Simulation summary

- MgZn₂P₂ (space group P3̄m1): DFT-r2SCAN r.m.s. amplitude of thermal vibration of Mg along the c-axis at T = 298 K 0.113 angstrom, rms displacement of Mg perpendicular to c at 298 K 0.122 angstrom, r.m.s. amplitude of thermal vibration of Zn along the c-axis at T = 298 K 0.114 angstrom, rms displacement of Zn perpendicular to c at 298 K 0.097 angstrom, r.m.s. amplitude of thermal vibration of P along the c-axis at T = 298 K 0.091 angstrom, rms displacement of P perpendicular to c at 298 K 0.087 angstrom
- BeZnSi₂P₄ (space group I4̄): DFT-r2SCAN r.m.s. amplitude of thermal vibration of P along the c-axis at T = 298 K 0.073 angstrom, rms displacement of P perpendicular to c at 298 K 0.074 angstrom
- Th2N2Te (space group I4/mmm): DFT-r2SCAN r.m.s. amplitude of thermal vibration of Th along the c-axis at T = 298 K 0.072 angstrom, rms displacement of Th perpendicular to c at 298 K 0.066 angstrom, r.m.s. amplitude of thermal vibration of N along the c-axis at T = 298 K 0.090 angstrom, rms displacement of N perpendicular to c at 298 K 0.071 angstrom, r.m.s. amplitude of thermal vibration of Te along the c-axis at T = 298 K 0.097 angstrom, rms displacement of Te perpendicular to c at 298 K 0.106 angstrom
- ZnIn₂Te₂Se₂ (space group P1): r2SCAN+rVV10 root mean square displacement (RMSD) of Zn along the crystallographic a axis at 298 K 0.129 angstrom, rms displacement of Zn along the b axis at 298 K 0.128 angstrom, r.m.s. amplitude of thermal vibration of Zn along the c-axis at T = 298 K 0.126 angstrom, root mean square displacement (RMSD) of In along the crystallographic a axis at 298 K 0.124 angstrom, rms displacement of In along the b axis at 298 K 0.123 angstrom, r.m.s. amplitude of thermal vibration of In along the c-axis at T = 298 K 0.118 angstrom
- CdVO3 (space group Pnma): r2SCAN+U root mean square displacement (RMSD) of O along the crystallographic a axis at 298 K 0.099 angstrom, rms displacement of O along the b axis at 298 K 0.093 angstrom, r.m.s. amplitude of thermal vibration of O along the c-axis at T = 298 K 0.104 angstrom
- CrGeNbO₆ (space group P4₂nm): r2SCAN+U r.m.s. amplitude of thermal vibration of Cr along the c-axis at T = 298 K 0.049 angstrom, rms displacement of Cr perpendicular to c at 298 K 0.055 angstrom, r.m.s. amplitude of thermal vibration of Ge along the c-axis at T = 298 K 0.050 angstrom, rms displacement of Ge perpendicular to c at 298 K 0.059 angstrom, r.m.s. amplitude of thermal vibration of Nb along the c-axis at T = 298 K 0.049 angstrom, rms displacement of Nb perpendicular to c at 298 K 0.061 angstrom
- Ag₂MnAlSe₄ (space group I4̄): r2SCAN+rVV10 r.m.s. amplitude of thermal vibration of Ag along the c-axis at T = 298 K 0.202 angstrom, rms displacement of Ag perpendicular to c at 298 K 0.175 angstrom, r.m.s. amplitude of thermal vibration of Mn along the c-axis at T = 298 K 0.139 angstrom, rms displacement of Mn perpendicular to c at 298 K 0.141 angstrom, r.m.s. amplitude of thermal vibration of Al along the c-axis at T = 298 K 0.138 angstrom, rms displacement of Al perpendicular to c at 298 K 0.134 angstrom
- Ti₂FeNiSb₂ (space group R3m): DFT-r2SCAN r.m.s. amplitude of thermal vibration of Sb along the c-axis at T = 298 K 0.062 angstrom, rms displacement of Sb perpendicular to c at 298 K 0.062 angstrom
- YIrSn (space group Pnma): DFT-r2SCAN root mean square displacement (RMSD) of Y along the crystallographic a axis at 298 K 0.085 angstrom, rms displacement of Y along the b axis at 298 K 0.089 angstrom, r.m.s. amplitude of thermal vibration of Y along the c-axis at T = 298 K 0.085 angstrom, root mean square displacement (RMSD) of Ir along the crystallographic a axis at 298 K 0.089 angstrom, rms displacement of Ir along the b axis at 298 K 0.077 angstrom, r.m.s. amplitude of thermal vibration of Ir along the c-axis at T = 298 K 0.081 angstrom
- Fe₃VSe₄ (space group P4̄): DFT-r2SCAN r.m.s. amplitude of thermal vibration of Fe along the c-axis at T = 298 K 0.123 angstrom, rms displacement of Fe perpendicular to c at 298 K 0.120 angstrom, r.m.s. amplitude of thermal vibration of V along the c-axis at T = 298 K 0.096 angstrom, rms displacement of V perpendicular to c at 298 K 0.093 angstrom, r.m.s. amplitude of thermal vibration of Se along the c-axis at T = 298 K 0.115 angstrom, rms displacement of Se perpendicular to c at 298 K 0.113 angstrom
- copper(II) titanate (space group P1̄): DFT-r2SCAN root mean square displacement (RMSD) of O along the crystallographic a axis at 298 K 0.076 angstrom, rms displacement of O along the b axis at 298 K 0.075 angstrom, r.m.s. amplitude of thermal vibration of O along the c-axis at T = 298 K 0.074 angstrom
- double perovskite NiMnSc₂O₆: r2SCAN+U root mean square displacement (RMSD) of Ni along the crystallographic a axis at 298 K 0.061 angstrom, rms displacement of Ni along the b axis at 298 K 0.057 angstrom, r.m.s. amplitude of thermal vibration of Ni along the c-axis at T = 298 K 0.061 angstrom, root mean square displacement (RMSD) of Mn along the crystallographic a axis at 298 K 0.054 angstrom, rms displacement of Mn along the b axis at 298 K 0.052 angstrom, r.m.s. amplitude of thermal vibration of Mn along the c-axis at T = 298 K 0.055 angstrom
- Ba₂Y(BO₃)₂Cl (space group P2₁/m): DFT-r2SCAN root mean square displacement (RMSD) of Cl along the crystallographic a axis at 298 K 0.111 angstrom, rms displacement of Cl along the b axis at 298 K 0.147 angstrom, r.m.s. amplitude of thermal vibration of Cl along the c-axis at T = 298 K 0.168 angstrom
- reedmergnerite (NaSi₃BO₈): DFT-r2SCAN root mean square displacement (RMSD) of B along the crystallographic a axis at 298 K 0.070 angstrom, rms displacement of B along the b axis at 298 K 0.071 angstrom, r.m.s. amplitude of thermal vibration of B along the c-axis at T = 298 K 0.079 angstrom, root mean square displacement (RMSD) of O along the crystallographic a axis at 298 K 0.096 angstrom, rms displacement of O along the b axis at 298 K 0.094 angstrom, r.m.s. amplitude of thermal vibration of O along the c-axis at T = 298 K 0.091 angstrom
- YMnAlO₅ (space group Pbam): r2SCAN+U root mean square displacement (RMSD) of Y along the crystallographic a axis at 298 K 0.060 angstrom, rms displacement of Y along the b axis at 298 K 0.053 angstrom, r.m.s. amplitude of thermal vibration of Y along the c-axis at T = 298 K 0.060 angstrom, root mean square displacement (RMSD) of Mn along the crystallographic a axis at 298 K 0.055 angstrom, rms displacement of Mn along the b axis at 298 K 0.050 angstrom, r.m.s. amplitude of thermal vibration of Mn along the c-axis at T = 298 K 0.048 angstrom
- Sc3MgRu2 (space group P4/mmm): DFT-r2SCAN r.m.s. amplitude of thermal vibration of Sc along the c-axis at T = 298 K 0.085 angstrom, rms displacement of Sc perpendicular to c at 298 K 0.081 angstrom, r.m.s. amplitude of thermal vibration of Mg along the c-axis at T = 298 K 0.106 angstrom, rms displacement of Mg perpendicular to c at 298 K 0.105 angstrom, r.m.s. amplitude of thermal vibration of Ru along the c-axis at T = 298 K 0.087 angstrom, rms displacement of Ru perpendicular to c at 298 K 0.068 angstrom
- BaMnPF (space group P4/nmm): DFT-r2SCAN r.m.s. amplitude of thermal vibration of Ba along the c-axis at T = 298 K 0.091 angstrom, rms displacement of Ba perpendicular to c at 298 K 0.091 angstrom, r.m.s. amplitude of thermal vibration of Mn along the c-axis at T = 298 K 0.094 angstrom, rms displacement of Mn perpendicular to c at 298 K 0.084 angstrom, r.m.s. amplitude of thermal vibration of P along the c-axis at T = 298 K 0.091 angstrom, rms displacement of P perpendicular to c at 298 K 0.086 angstrom
- Ti₂Pt₂AlSb (space group I4̄2d): DFT-r2SCAN r.m.s. amplitude of thermal vibration of Ti along the c-axis at T = 298 K 0.065 angstrom, rms displacement of Ti perpendicular to c at 298 K 0.066 angstrom, r.m.s. amplitude of thermal vibration of Pt along the c-axis at T = 298 K 0.064 angstrom, rms displacement of Pt perpendicular to c at 298 K 0.064 angstrom, r.m.s. amplitude of thermal vibration of Al along the c-axis at T = 298 K 0.072 angstrom, rms displacement of Al perpendicular to c at 298 K 0.074 angstrom
- YTiO₃ (space group Cc): r2SCAN+U root mean square displacement (RMSD) of Y along the crystallographic a axis at 298 K 0.060 angstrom, rms displacement of Y along the b axis at 298 K 0.061 angstrom, r.m.s. amplitude of thermal vibration of Y along the c-axis at T = 298 K 0.072 angstrom, root mean square displacement (RMSD) of Ti along the crystallographic a axis at 298 K 0.072 angstrom, rms displacement of Ti along the b axis at 298 K 0.076 angstrom, r.m.s. amplitude of thermal vibration of Ti along the c-axis at T = 298 K 0.056 angstrom
- ScAsO₃ (space group C2/c): DFT-r2SCAN root mean square displacement (RMSD) of Sc along the crystallographic a axis at 298 K 0.076 angstrom, rms displacement of Sc along the b axis at 298 K 0.082 angstrom, r.m.s. amplitude of thermal vibration of Sc along the c-axis at T = 298 K 0.071 angstrom, root mean square displacement (RMSD) of As along the crystallographic a axis at 298 K 0.082 angstrom, rms displacement of As along the b axis at 298 K 0.074 angstrom, r.m.s. amplitude of thermal vibration of As along the c-axis at T = 298 K 0.079 angstrom
- CdCl2-type CoCl2 (space group R-3m): r2SCAN+U+rVV10 r.m.s. amplitude of thermal vibration of Co along the c-axis at T = 298 K 0.145 angstrom, rms displacement of Co perpendicular to c at 298 K 0.099 angstrom, r.m.s. amplitude of thermal vibration of Cl along the c-axis at T = 298 K 0.124 angstrom, rms displacement of Cl perpendicular to c at 298 K 0.109 angstrom
- Ca4BiAsO (space group I4mm): DFT-r2SCAN r.m.s. amplitude of thermal vibration of Ca along the c-axis at T = 298 K 0.104 angstrom, rms displacement of Ca perpendicular to c at 298 K 0.105 angstrom, r.m.s. amplitude of thermal vibration of Bi along the c-axis at T = 298 K 0.083 angstrom, rms displacement of Bi perpendicular to c at 298 K 0.094 angstrom, r.m.s. amplitude of thermal vibration of As along the c-axis at T = 298 K 0.086 angstrom, rms displacement of As perpendicular to c at 298 K 0.097 angstrom
- MnAlO3 (space group P-1): r2SCAN+U root mean square displacement (RMSD) of Mn along the crystallographic a axis at 298 K 0.055 angstrom, rms displacement of Mn along the b axis at 298 K 0.056 angstrom, r.m.s. amplitude of thermal vibration of Mn along the c-axis at T = 298 K 0.053 angstrom, root mean square displacement (RMSD) of Al along the crystallographic a axis at 298 K 0.057 angstrom, rms displacement of Al along the b axis at 298 K 0.057 angstrom, r.m.s. amplitude of thermal vibration of Al along the c-axis at T = 298 K 0.059 angstrom
- MgSnP₂ (space group I4̄2d): DFT-r2SCAN r.m.s. amplitude of thermal vibration of Mg along the c-axis at T = 298 K 0.114 angstrom, rms displacement of Mg perpendicular to c at 298 K 0.109 angstrom, r.m.s. amplitude of thermal vibration of Sn along the c-axis at T = 298 K 0.092 angstrom, rms displacement of Sn perpendicular to c at 298 K 0.096 angstrom, r.m.s. amplitude of thermal vibration of P along the c-axis at T = 298 K 0.099 angstrom, rms displacement of P perpendicular to c at 298 K 0.097 angstrom
- lithium rubidium sulphate (space group P2₁/c): DFT-r2SCAN root mean square displacement (RMSD) of Rb along the crystallographic a axis at 298 K 0.154 angstrom, rms displacement of Rb along the b axis at 298 K 0.136 angstrom, r.m.s. amplitude of thermal vibration of Rb along the c-axis at T = 298 K 0.159 angstrom, root mean square displacement (RMSD) of Li along the crystallographic a axis at 298 K 0.131 angstrom, rms displacement of Li along the b axis at 298 K 0.132 angstrom, r.m.s. amplitude of thermal vibration of Li along the c-axis at T = 298 K 0.130 angstrom
- MgInVO₄ (space group P4₁22): r2SCAN+U r.m.s. amplitude of thermal vibration of Mg along the c-axis at T = 298 K 0.075 angstrom, rms displacement of Mg perpendicular to c at 298 K 0.071 angstrom, r.m.s. amplitude of thermal vibration of In along the c-axis at T = 298 K 0.068 angstrom, rms displacement of In perpendicular to c at 298 K 0.066 angstrom, r.m.s. amplitude of thermal vibration of V along the c-axis at T = 298 K 0.061 angstrom, rms displacement of V perpendicular to c at 298 K 0.062 angstrom
- Ca2Al(SO4)2ClF2·4H2O (space group I4/m): DFT-r2SCAN r.m.s. amplitude of thermal vibration of F along the c-axis at T = 298 K 0.082 angstrom, rms displacement of F perpendicular to c at 298 K 0.144 angstrom
- monoclinic aluminum orthoniobate: DFT-r2SCAN root mean square displacement (RMSD) of Al along the crystallographic a axis at 298 K 0.062 angstrom, rms displacement of Al along the b axis at 298 K 0.072 angstrom, r.m.s. amplitude of thermal vibration of Al along the c-axis at T = 298 K 0.065 angstrom, root mean square displacement (RMSD) of Nb along the crystallographic a axis at 298 K 0.058 angstrom, rms displacement of Nb along the b axis at 298 K 0.054 angstrom, r.m.s. amplitude of thermal vibration of Nb along the c-axis at T = 298 K 0.058 angstrom
- CuSeO4 (space group P21/m): DFT-r2SCAN root mean square displacement (RMSD) of Cu along the crystallographic a axis at 298 K 0.082 angstrom, rms displacement of Cu along the b axis at 298 K 0.090 angstrom, r.m.s. amplitude of thermal vibration of Cu along the c-axis at T = 298 K 0.104 angstrom, root mean square displacement (RMSD) of Se along the crystallographic a axis at 298 K 0.071 angstrom, rms displacement of Se along the b axis at 298 K 0.086 angstrom, r.m.s. amplitude of thermal vibration of Se along the c-axis at T = 298 K 0.081 angstrom
- Ca₃SbP (space group Pnma): r2SCAN+rVV10 root mean square displacement (RMSD) of Ca along the crystallographic a axis at 298 K 0.122 angstrom, rms displacement of Ca along the b axis at 298 K 0.134 angstrom, r.m.s. amplitude of thermal vibration of Ca along the c-axis at T = 298 K 0.131 angstrom, root mean square displacement (RMSD) of Sb along the crystallographic a axis at 298 K 0.111 angstrom, rms displacement of Sb along the b axis at 298 K 0.132 angstrom, r.m.s. amplitude of thermal vibration of Sb along the c-axis at T = 298 K 0.124 angstrom
- Y₃AlVS₇ (space group P6₃): DFT-r2SCAN r.m.s. amplitude of thermal vibration of Y along the c-axis at T = 298 K 0.088 angstrom, rms displacement of Y perpendicular to c at 298 K 0.090 angstrom, r.m.s. amplitude of thermal vibration of Al along the c-axis at T = 298 K 0.076 angstrom, rms displacement of Al perpendicular to c at 298 K 0.091 angstrom, r.m.s. amplitude of thermal vibration of V along the c-axis at T = 298 K 0.078 angstrom, rms displacement of V perpendicular to c at 298 K 0.079 angstrom
- MnSc2CrO6 (space group P21/c): r2SCAN+U root mean square displacement (RMSD) of Mn along the crystallographic a axis at 298 K 0.062 angstrom, rms displacement of Mn along the b axis at 298 K 0.052 angstrom, r.m.s. amplitude of thermal vibration of Mn along the c-axis at T = 298 K 0.080 angstrom, root mean square displacement (RMSD) of Sc along the crystallographic a axis at 298 K 0.064 angstrom, rms displacement of Sc along the b axis at 298 K 0.059 angstrom, r.m.s. amplitude of thermal vibration of Sc along the c-axis at T = 298 K 0.070 angstrom